Simulation summary

compound	space group	system	measured	theory	remark	calculated band gap [eV]
Ga2Al4P3As3	P3m1	-	-	HISS	-	2.22
HgZnS₂	P3m1, no. 156	-	-	GW (G0W0 from PBE)	-	1.09
Ca₃In₂O₆	I4/mmm, no. 139	-	-	HSE06	-	2.37
paramontroseite vanadium dioxide	-	shear strain of +3.6% between the [001] and [100] directions	unstrained VO2 (monoclinic): band gap = 0.7 eV (semiconducting phase below 68 C)	GGA-PBEsol	-	0.00
Ga3Al2Bi3Sb2	C2	-	-	GGA-PBEsol	-	0.00
RuIrNiAl₃	P4mm, no. 99	-	-	HSE03	-	0.00
Mo₈Pd	I4/mmm, no. 139	-	-	HISS	-	0.00
CoAu₂CuSn₂	Immm, no. 71	[100] axis strained uniaxially by +0.75%	-	HSE06	not the ground state	0.00
InGa2Al2As5	Imm2	-	-	MGGAC	-	2.06
B₃Al₂P₄As	R3m, no. 160	-	-	r²SCAN	-	0.00
CSi3	Pmn21	-	-	LDA	-	0.00
CuGa2AsS2	I-4m2	-	-	rSCAN	-	0.35